DFT results

| formula | symmetry | system | theory | remark | result |
|---|---|---|---|---|---|
| TiMoSi4(001) slab | #12 | 21.2 Å thick layer | r²SCAN | - | theoretical electronic band gap 0.0 eV |
| CrRu5Al4 | P4/mmm | (101) surface, 11.6 Å film | PBEsol | - | workfunction 4.0 eV |
| BaRh2Zn2 | I4/mmm | (100) surface, 6.7 Å film | vdW-DF3-opt2 | - | average DOS within approximately ±0.2 eV of the Fermi level 0.736 states/eV per atom |
| NbGe2 | #153 | Au_Ge defect, substitution level 1/18 | r²SCAN | - | substitution energy E_sub 0.8 eV |
| SrV2O6 | C2/m | (110) surface, 10.0 Å film | PBEsol | doubtful: this method may have relaxed the cell to another structure than the given one | surface formation energy 0.5 J/m^2 |
| SnBiSe3 | #148 | - | r2SCAN+rVV10 | - | median optical transition energy 3.376 eV |
| Y3Pt2AgIn3 | P-62m | (10-10) surface, 6.7 Å film | LDA | doubtful: it includes the strain energy of another functional's geometry | surface formation energy 1.6 J/m^2 |
| SrCa5S6 | #12 | - | PBEsol | - | speed of sound (shear waves, polycrystal) 3.737 km s⁻¹; Debye temperature from elastic wave velocities 432.7 K |
| Sr8BiSb5 | #82 | neutral Bi_Sb defect (site 1 of 2), cell size N_atoms = 28 | OFR2 | - | average DOS within approximately ±0.4 eV of the Fermi level 0.765 states/eV per atom |
| Hf2NbMo3 | R-3m | - | HSE06 | - | average DOS within approximately ±0.4 eV of the Fermi level 0.509 states/eV per atom |
| Co5Pt2Pd | #139 | Ru_Co defect (next to 6 Co, 2 Pd and 4 Pt), substitution level 1/20 | r²SCAN | doubtful: the cells may differ in a second way, such as a distortion that only some of them made, so their differences needn't come from the stated change | lattice parameter along the a axis 5.292 angstrom; length of lattice vector c 7.371 angstrom; ΔV/V (per-atom volumes) 0.379 % |
| NiZn2Al6 | #157 | neutral V_Zn defect, 27-atom supercell, referenced to the pure elements | HSE06 | doubtful: it includes the strain energy of another functional's geometry | E_form 1.0 eV |
| SrMgLaIn | #216 | - | OFR2 | - | average DOS within approximately ±0.2 eV of the Fermi level 0.666 states/eV per atom; average Fermi velocity 3.368 10⁵ m/s |
| InCrS3 | #36 | freestanding sheet, 1 layer thick | HSE12s | - | ionization potential 7.0 eV |
| Ti3B2 | #127 | Zr_Ti defect (12-fold site), substitution level 1/18 | PBEsol | - | average DOS within approximately ±0.4 eV of the Fermi level 0.920 states/eV per atom |
| LaPS | #62 | Sb_P defect, substitution level 1/8 | HSE06 | - | theoretical maximum gap around the Fermi energy 0.670 eV; theoretical energy gap between occupied and unoccupied states 0.670 eV |